1. amorphous In-Ga-Zn oxide (In:Ga:Zn = 4:2:3), O atom (neighbours Ga at 1.82 Å (which has 4 O), Zn at 2.04 Å (3 O), In at 2.10 Å (5 O); 2.38 Å from the defect) at an O vacancy (charge +2; the missing O was bonded to 2 In, 1 Ga and 1 Zn; nearest metals Zn at 1.8 Å, Ga at 2.5 Å, In at 2.6 Å, In at 2.7 Å and Zn at 3.5 Å): HSE06 on r2SCAN geometries (remark: such values missed their lab check; a learned potential made the glass; the structure isn't a minimum in HSE06) nuclear quadrupole coupling constant C_Q of ¹⁷O 4.68 MHz, quadrupolar asymmetry 0.16
2. bare α-Al2O3(0001), C atom (bonded to H, N and C; C-N 1.35 Å, C-C 1.40 Å) of intact adsorbed pyrrole, coverage 0.73 per nm²: PBEsol ΔSCF on r2SCAN+rVV10 geometries (remark: not checked against measurements) core-level C 1s binding-energy shift (relative to C bonded to H, N and C in gaseous pyrrole) 0.16 eV